{"formula": "tetragonal La2Pd2In", "sg": "P4/mbm", "xc": "r2SCAN meta-GGA", "C_abs/V of a small sphere in water (400–700 nm) [μm²/μm³]": 19, "C_abs/V of a small sphere in water (700–1350 nm) [μm²/μm³]": 6.9}
{"formula": "trigonal TiTaC", "sg": "P3m1", "xc": "r2SCAN meta-GGA", "C_abs/V of a small sphere in water (400–700 nm) [μm²/μm³]": 12, "C_abs/V of a small sphere in water (700–1350 nm) [μm²/μm³]": 5.3}
{"formula": "rhombohedral Ti2Co3Ge2", "sg": "R3m", "xc": "r2SCAN meta-GGA", "C_abs/V of a small sphere in water (400–700 nm) [μm²/μm³]": 7.6, "C_abs/V of a small sphere in water (700–1350 nm) [μm²/μm³]": 2.2}
{"formula": "tetragonal Ti4TaCo5", "sg": "P4/mmm", "xc": "r2SCAN meta-GGA", "C_abs/V of a small sphere in water (400–700 nm) [μm²/μm³]": 8.0, "C_abs/V of a small sphere in water (700–1350 nm) [μm²/μm³]": 6.1}